{"formula": "amorphous HfO2 surface with an OH density of 6.7 nm⁻²", "case": "reaction Hf(NMe2)4 → HfC8H24N4(H)* (in which the surface's O-H bond parts, with what it took from the surface in brackets; Hf(NMe2)4 = tetrakis(dimethylamido)hafnium) at a full inhibitor layer of trichloro(propyl)silane (bound by Si(nPr)Cl3 + H* → SiC3H7Cl2* + HCl; 2.5 per nm²), surface cell area 1.19 nm²", "xc": "r2SCAN+rVV10", "remark": "one patch of a glass that a learned potential made", "r‡(N–H) for the reacting atoms [Å]": 1.38, "r‡(O–H) for the reacting atoms [Å]": 1.17}